rev-vdW-DF2//r²SCAN+rVV10 predicts that the reaction Hf(NMe2)4 → Hf(NMe2)3* + NMe2* (dissociative adsorption) on bare a-HfO₂ (1.19 nm² supercell) (remark: not checked against measurements; one patch of a glass that a learned potential made) has a product energy relative to the isolated reactants of -2.65 eV and a reaction energy (from the separated reactants to the product, at the best site found) of -3.88 eV. ωB97M-V//ωB97X-D3(BJ) gives gaseous NbCp(CO)3 a singlet–triplet energy difference (triplet minus singlet) of 7.8 kJ/mol.